gaseous RhH(PF3)4 (10 Pa diluted in 100 Pa N2) was studied in unimolecular rate theory on ωB97M-V//PBE0-D3(BJ) (remark: this method missed its lab check on main-group rates), where its common logarithm of the upper bound to the total one-step unimolecular thermal decomposition rate in s⁻¹ at 100 °C equals 3.2, its common logarithm of the upper bound to the total one-step unimolecular thermal decomposition rate in s⁻¹ at 200 °C equals 6.1, its common logarithm of the upper bound to the total one-step unimolecular thermal decomposition rate in s⁻¹ at 300 °C equals 6.6 and its common logarithm of the upper bound to the total one-step unimolecular thermal decomposition rate in s⁻¹ at 400 °C equals 6.8.
gaseous Al(MeCp)Cl2 (10 Pa diluted in 100 Pa N2) was studied in unimolecular rate theory on ωB97M(2)//PBE0-D3(BJ) (remark: the same calculation in ωB97M-V missed its lab check on main-group rates), where its common logarithm of the upper bound to the total one-step unimolecular thermal decomposition rate in s⁻¹ at 100 °C equals -17.7, its common logarithm of the upper bound to the total one-step unimolecular thermal decomposition rate in s⁻¹ at 200 °C equals -11.2, its common logarithm of the upper bound to the total one-step unimolecular thermal decomposition rate in s⁻¹ at 300 °C equals -7.0, its common logarithm of the upper bound to the total one-step unimolecular thermal decomposition rate in s⁻¹ at 400 °C equals -4.0 and its lower bound on the temperature at which the total one-step unimolecular decomposition rate reaches 0.01 s⁻¹ equals 485 °C.
gaseous TaCl3 (10 Pa in 100 Pa of N2) was studied in unimolecular rate theory on PBE0-D3(BJ) (remark: the same calculation in ωB97M-V missed its lab check on main-group rates; the fastest channel needs a change of spin, so may be far slower; a ground state's spin is unsure), where its common logarithm of the upper bound to the total one-step unimolecular thermal decomposition rate in s⁻¹ at 100 °C equals -48.6, its common logarithm of the upper bound to the total one-step unimolecular thermal decomposition rate in s⁻¹ at 200 °C equals -35.6, its common logarithm of the upper bound to the total one-step unimolecular thermal decomposition rate in s⁻¹ at 300 °C equals -27.2 and its common logarithm of the upper bound to the total one-step unimolecular thermal decomposition rate in s⁻¹ at 400 °C equals -21.3.
Within unimolecular rate theory on ωB97M(2)//PBE0-D3(BJ), gaseous cyclo[C(CH2CH3)(SiI3)CHCHCHCH] (10 Pa diluted in 100 Pa N2) (remark: the same calculation in ωB97M-V missed its lab check on main-group rates; faster routes may be missing) is found to have a common logarithm of the upper bound to the total one-step unimolecular thermal decomposition rate in s⁻¹ at 100 °C of -18.9, a common logarithm of the upper bound to the total one-step unimolecular thermal decomposition rate in s⁻¹ at 200 °C of -10.5, a common logarithm of the upper bound to the total one-step unimolecular thermal decomposition rate in s⁻¹ at 300 °C of -5.0, a common logarithm of the upper bound to the total one-step unimolecular thermal decomposition rate in s⁻¹ at 400 °C of -1.2 and a lower bound on the temperature at which the total one-step unimolecular decomposition rate reaches 0.01 s⁻¹ of 375 °C.
gaseous Rh(hfac)(CO)2 (10 Pa in 100 Pa of N2, hfac: hexafluoroacetylacetonate) was studied in unimolecular rate theory on ωB97M(2)//PBE0-D3(BJ) (remark: the same calculation in ωB97M-V missed its lab check on main-group rates), where its common logarithm of the upper bound to the total one-step unimolecular thermal decomposition rate in s⁻¹ at 100 °C equals -13.1, its common logarithm of the upper bound to the total one-step unimolecular thermal decomposition rate in s⁻¹ at 200 °C equals -6.4, its common logarithm of the upper bound to the total one-step unimolecular thermal decomposition rate in s⁻¹ at 300 °C equals -2.1, its common logarithm of the upper bound to the total one-step unimolecular thermal decomposition rate in s⁻¹ at 400 °C equals 1.0 and its lower bound on the temperature at which the total one-step unimolecular decomposition rate reaches 0.01 s⁻¹ equals 300 °C.
gaseous RuOF2 (10 Pa in 100 Pa of N2) was studied in unimolecular rate theory on r2SCAN-D4//PBE0-D3(BJ) (remark: the same calculation in ωB97M-V missed its lab check on main-group rates; the fastest channel needs a change of spin, so may be far slower; a ground state's spin is unsure; spin-orbit coupling is treated only roughly), where its common logarithm of the upper bound to the total one-step unimolecular thermal decomposition rate in s⁻¹ at 100 °C equals -47.3, its common logarithm of the upper bound to the total one-step unimolecular thermal decomposition rate in s⁻¹ at 200 °C equals -34.5, its common logarithm of the upper bound to the total one-step unimolecular thermal decomposition rate in s⁻¹ at 300 °C equals -26.3 and its common logarithm of the upper bound to the total one-step unimolecular thermal decomposition rate in s⁻¹ at 400 °C equals -20.6.
gaseous BF3 (10 Pa in 100 Pa of N2) was studied in unimolecular rate theory on CCSD(T)//PBE0-D3(BJ) (remark: the same calculation in ωB97M-V missed its lab check on main-group rates), where its common logarithm of the upper bound to the total one-step unimolecular thermal decomposition rate in s⁻¹ at 100 °C equals -85.1, its common logarithm of the upper bound to the total one-step unimolecular thermal decomposition rate in s⁻¹ at 200 °C equals -64.3, its common logarithm of the upper bound to the total one-step unimolecular thermal decomposition rate in s⁻¹ at 300 °C equals -50.8 and its common logarithm of the upper bound to the total one-step unimolecular thermal decomposition rate in s⁻¹ at 400 °C equals -41.4.
gaseous Ir(CH2CHCH2)(CO)3 (10 Pa diluted in 100 Pa N2) was studied in unimolecular rate theory on CCSD(T)//PBE0-D3(BJ) (remark: the same calculation in ωB97M-V missed its lab check on main-group rates), where its common logarithm of the upper bound to the total one-step unimolecular thermal decomposition rate in s⁻¹ at 100 °C equals 5.5, its common logarithm of the upper bound to the total one-step unimolecular thermal decomposition rate in s⁻¹ at 200 °C equals 6.3, its common logarithm of the upper bound to the total one-step unimolecular thermal decomposition rate in s⁻¹ at 300 °C equals 6.6 and its common logarithm of the upper bound to the total one-step unimolecular thermal decomposition rate in s⁻¹ at 400 °C equals 6.7.
gaseous SiBrI3 (10 Pa diluted in 100 Pa N2) was studied in unimolecular rate theory on r2SCAN-D4//PBE0-D3(BJ) (remark: the same calculation in ωB97M-V missed its lab check on main-group rates), where its common logarithm of the upper bound to the total one-step unimolecular thermal decomposition rate in s⁻¹ at 100 °C equals -19.4, its common logarithm of the upper bound to the total one-step unimolecular thermal decomposition rate in s⁻¹ at 200 °C equals -12.4, its common logarithm of the upper bound to the total one-step unimolecular thermal decomposition rate in s⁻¹ at 300 °C equals -8.0, its common logarithm of the upper bound to the total one-step unimolecular thermal decomposition rate in s⁻¹ at 400 °C equals -5.0 and its lower bound on the temperature at which the total one-step unimolecular decomposition rate reaches 0.01 s⁻¹ equals 550 °C.
Within unimolecular rate theory on PBE0-D3(BJ), gaseous Co(acac)2 (10 Pa in 100 Pa of N2, acac: acetylacetonate) (remark: the same calculation in ωB97M-V missed its lab check on main-group rates) is found to have a common logarithm of the upper bound to the total one-step unimolecular thermal decomposition rate in s⁻¹ at 100 °C of -21.4, a common logarithm of the upper bound to the total one-step unimolecular thermal decomposition rate in s⁻¹ at 200 °C of -13.6, a common logarithm of the upper bound to the total one-step unimolecular thermal decomposition rate in s⁻¹ at 300 °C of -8.6, a common logarithm of the upper bound to the total one-step unimolecular thermal decomposition rate in s⁻¹ at 400 °C of -5.1 and a lower bound on the temperature at which the total one-step unimolecular decomposition rate reaches 0.01 s⁻¹ of 520 °C.
gaseous CH3CHNH (10 Pa diluted in 100 Pa N2) was studied in unimolecular rate theory on CCSD(T)//PBE0-D3(BJ) (remark: the same calculation in ωB97M-V missed its lab check on main-group rates; faster routes may be missing), where its common logarithm of the upper bound to the total one-step unimolecular thermal decomposition rate in s⁻¹ at 100 °C equals -35.6, its common logarithm of the upper bound to the total one-step unimolecular thermal decomposition rate in s⁻¹ at 200 °C equals -24.5, its common logarithm of the upper bound to the total one-step unimolecular thermal decomposition rate in s⁻¹ at 300 °C equals -17.3, its common logarithm of the upper bound to the total one-step unimolecular thermal decomposition rate in s⁻¹ at 400 °C equals -12.3 and its lower bound on the temperature at which the total one-step unimolecular decomposition rate reaches 0.01 s⁻¹ equals 800 °C.
gaseous SiCl3I (10 Pa in 100 Pa of N2) was studied in unimolecular rate theory on PBE0-D3(BJ) (remark: the same calculation in ωB97M-V missed its lab check on main-group rates), where its common logarithm of the upper bound to the total one-step unimolecular thermal decomposition rate in s⁻¹ at 100 °C equals -24.6, its common logarithm of the upper bound to the total one-step unimolecular thermal decomposition rate in s⁻¹ at 200 °C equals -16.4, its common logarithm of the upper bound to the total one-step unimolecular thermal decomposition rate in s⁻¹ at 300 °C equals -11.2, its common logarithm of the upper bound to the total one-step unimolecular thermal decomposition rate in s⁻¹ at 400 °C equals -7.6 and its lower bound on the temperature at which the total one-step unimolecular decomposition rate reaches 0.01 s⁻¹ equals 675 °C.
gaseous CH2NCCH (10 Pa diluted in 100 Pa N2) was studied in unimolecular rate theory on ωB97M-V//PBE0-D3(BJ) (remark: this method missed its lab check on main-group rates; faster routes may be missing), where its common logarithm of the upper bound to the total one-step unimolecular thermal decomposition rate in s⁻¹ at 100 °C equals -41.6, its common logarithm of the upper bound to the total one-step unimolecular thermal decomposition rate in s⁻¹ at 200 °C equals -29.2, its common logarithm of the upper bound to the total one-step unimolecular thermal decomposition rate in s⁻¹ at 300 °C equals -21.2 and its common logarithm of the upper bound to the total one-step unimolecular thermal decomposition rate in s⁻¹ at 400 °C equals -15.6.
Within unimolecular rate theory on ωB97M-V//PBE0-D3(BJ), gaseous IrI3 (10 Pa diluted in 100 Pa N2) (remark: this method missed its lab check on main-group rates; a ground state's spin is unsure; spin-orbit coupling is treated only roughly) is found to have a common logarithm of the upper bound to the total one-step unimolecular thermal decomposition rate in s⁻¹ at 100 °C of -6.0, a common logarithm of the upper bound to the total one-step unimolecular thermal decomposition rate in s⁻¹ at 200 °C of -2.5, a common logarithm of the upper bound to the total one-step unimolecular thermal decomposition rate in s⁻¹ at 300 °C of -0.3, a common logarithm of the upper bound to the total one-step unimolecular thermal decomposition rate in s⁻¹ at 400 °C of 1.2 and a lower bound on the temperature at which the total one-step unimolecular decomposition rate reaches 0.01 s⁻¹ of 220 °C.
Within unimolecular rate theory on ωB97M-V//PBE0-D3(BJ), gaseous CoCp2 (10 Pa diluted in 100 Pa N2) (remark: this method missed its lab check on main-group rates; unsure, as CCSD(T) disagrees; a ground state's spin is unsure) is found to have a common logarithm of the upper bound to the total one-step unimolecular thermal decomposition rate in s⁻¹ at 100 °C of -28.5, a common logarithm of the upper bound to the total one-step unimolecular thermal decomposition rate in s⁻¹ at 200 °C of -18.3, a common logarithm of the upper bound to the total one-step unimolecular thermal decomposition rate in s⁻¹ at 300 °C of -11.6, a common logarithm of the upper bound to the total one-step unimolecular thermal decomposition rate in s⁻¹ at 400 °C of -6.9 and a lower bound on the temperature at which the total one-step unimolecular decomposition rate reaches 0.01 s⁻¹ of 550 °C.
Within unimolecular rate theory on PBE0-D3(BJ), gaseous Co(Me-amd)2 (10 Pa in 100 Pa of N2, Me-amd: N,N'-dimethylacetamidinate) (remark: the same calculation in ωB97M-V missed its lab check on main-group rates; a ground state's spin is unsure) is found to have a common logarithm of the upper bound to the total one-step unimolecular thermal decomposition rate in s⁻¹ at 100 °C of -18.4, a common logarithm of the upper bound to the total one-step unimolecular thermal decomposition rate in s⁻¹ at 200 °C of -10.4, a common logarithm of the upper bound to the total one-step unimolecular thermal decomposition rate in s⁻¹ at 300 °C of -5.0, a common logarithm of the upper bound to the total one-step unimolecular thermal decomposition rate in s⁻¹ at 400 °C of -1.3 and a lower bound on the temperature at which the total one-step unimolecular decomposition rate reaches 0.01 s⁻¹ of 380 °C.
gaseous CH3C(CH2)NCH2 (10 Pa diluted in 100 Pa N2) was studied in unimolecular rate theory on r2SCAN-D4//PBE0-D3(BJ) (remark: the same calculation in ωB97M-V missed its lab check on main-group rates; faster routes may be missing), where its common logarithm of the upper bound to the total one-step unimolecular thermal decomposition rate in s⁻¹ at 100 °C equals -25.1, its common logarithm of the upper bound to the total one-step unimolecular thermal decomposition rate in s⁻¹ at 200 °C equals -15.7, its common logarithm of the upper bound to the total one-step unimolecular thermal decomposition rate in s⁻¹ at 300 °C equals -9.6, its common logarithm of the upper bound to the total one-step unimolecular thermal decomposition rate in s⁻¹ at 400 °C equals -5.3 and its lower bound on the temperature at which the total one-step unimolecular decomposition rate reaches 0.01 s⁻¹ equals 510 °C.
gaseous CF3CHO (10 Pa diluted in 100 Pa N2) was studied in unimolecular rate theory on ωB97M-V//PBE0-D3(BJ) (remark: this method missed its lab check on main-group rates; faster routes may be missing), where its common logarithm of the upper bound to the total one-step unimolecular thermal decomposition rate in s⁻¹ at 100 °C equals -30.2, its common logarithm of the upper bound to the total one-step unimolecular thermal decomposition rate in s⁻¹ at 200 °C equals -20.2, its common logarithm of the upper bound to the total one-step unimolecular thermal decomposition rate in s⁻¹ at 300 °C equals -13.9, its common logarithm of the upper bound to the total one-step unimolecular thermal decomposition rate in s⁻¹ at 400 °C equals -9.6 and its lower bound on the temperature at which the total one-step unimolecular decomposition rate reaches 0.01 s⁻¹ equals 720 °C.
Within unimolecular rate theory on ωB97M(2)//PBE0-D3(BJ), gaseous CH2C(NH2)NH2 (10 Pa diluted in 100 Pa N2) (remark: the same calculation in ωB97M-V missed its lab check on main-group rates; faster routes may be missing) is found to have a common logarithm of the upper bound to the total one-step unimolecular thermal decomposition rate in s⁻¹ at 100 °C of -33.5, a common logarithm of the upper bound to the total one-step unimolecular thermal decomposition rate in s⁻¹ at 200 °C of -22.8, a common logarithm of the upper bound to the total one-step unimolecular thermal decomposition rate in s⁻¹ at 300 °C of -15.8, a common logarithm of the upper bound to the total one-step unimolecular thermal decomposition rate in s⁻¹ at 400 °C of -10.8 and a lower bound on the temperature at which the total one-step unimolecular decomposition rate reaches 0.01 s⁻¹ of 710 °C.
Within unimolecular rate theory on CCSD(T)//PBE0-D3(BJ), gaseous PtF4 (10 Pa diluted in 100 Pa N2) (remark: the same calculation in ωB97M-V missed its lab check on main-group rates; the program warned about an electronic state; spin-orbit coupling is treated only roughly) is found to have a common logarithm of the upper bound to the total one-step unimolecular thermal decomposition rate in s⁻¹ at 100 °C of -18.5, a common logarithm of the upper bound to the total one-step unimolecular thermal decomposition rate in s⁻¹ at 200 °C of -11.8, a common logarithm of the upper bound to the total one-step unimolecular thermal decomposition rate in s⁻¹ at 300 °C of -7.5, a common logarithm of the upper bound to the total one-step unimolecular thermal decomposition rate in s⁻¹ at 400 °C of -4.6 and a lower bound on the temperature at which the total one-step unimolecular decomposition rate reaches 0.01 s⁻¹ of 530 °C.
Within unimolecular rate theory on ωB97M-V//PBE0-D3(BJ), gaseous WOCl4 (10 Pa diluted in 100 Pa N2) (remark: this method missed its lab check on main-group rates) is found to have a common logarithm of the upper bound to the total one-step unimolecular thermal decomposition rate in s⁻¹ at 100 °C of -19.5, a common logarithm of the upper bound to the total one-step unimolecular thermal decomposition rate in s⁻¹ at 200 °C of -11.9, a common logarithm of the upper bound to the total one-step unimolecular thermal decomposition rate in s⁻¹ at 300 °C of -7.3, a common logarithm of the upper bound to the total one-step unimolecular thermal decomposition rate in s⁻¹ at 400 °C of -4.2 and a lower bound on the temperature at which the total one-step unimolecular decomposition rate reaches 0.01 s⁻¹ of 500 °C.
Within unimolecular rate theory on PBE0-D3(BJ), gaseous BBr3 (10 Pa diluted in 100 Pa N2) (remark: the same calculation in ωB97M-V missed its lab check on main-group rates) is found to have a common logarithm of the upper bound to the total one-step unimolecular thermal decomposition rate in s⁻¹ at 100 °C of -42.7, a common logarithm of the upper bound to the total one-step unimolecular thermal decomposition rate in s⁻¹ at 200 °C of -31.0, a common logarithm of the upper bound to the total one-step unimolecular thermal decomposition rate in s⁻¹ at 300 °C of -23.5 and a common logarithm of the upper bound to the total one-step unimolecular thermal decomposition rate in s⁻¹ at 400 °C of -18.2.
gaseous TiCpCl3 (10 Pa diluted in 100 Pa N2) was studied in unimolecular rate theory on r2SCAN-D4//PBE0-D3(BJ) (remark: the same calculation in ωB97M-V missed its lab check on main-group rates), where its common logarithm of the upper bound to the total one-step unimolecular thermal decomposition rate in s⁻¹ at 100 °C equals -24.2, its common logarithm of the upper bound to the total one-step unimolecular thermal decomposition rate in s⁻¹ at 200 °C equals -15.0, its common logarithm of the upper bound to the total one-step unimolecular thermal decomposition rate in s⁻¹ at 300 °C equals -9.1, its common logarithm of the upper bound to the total one-step unimolecular thermal decomposition rate in s⁻¹ at 400 °C equals -4.9 and its lower bound on the temperature at which the total one-step unimolecular decomposition rate reaches 0.01 s⁻¹ equals 495 °C.
Within unimolecular rate theory on r2SCAN-D4//PBE0-D3(BJ), gaseous Ru(cod)(CO)3 (10 Pa in 100 Pa of N2, cod: 1,5-cyclooctadiene) (remark: the same calculation in ωB97M-V missed its lab check on main-group rates; faster routes may be missing) is found to have a common logarithm of the upper bound to the total one-step unimolecular thermal decomposition rate in s⁻¹ at 100 °C of -2.8, a common logarithm of the upper bound to the total one-step unimolecular thermal decomposition rate in s⁻¹ at 200 °C of 1.6, a common logarithm of the upper bound to the total one-step unimolecular thermal decomposition rate in s⁻¹ at 300 °C of 4.5, a common logarithm of the upper bound to the total one-step unimolecular thermal decomposition rate in s⁻¹ at 400 °C of 6.2 and a lower bound on the temperature at which the total one-step unimolecular decomposition rate reaches 0.01 s⁻¹ of 115 °C.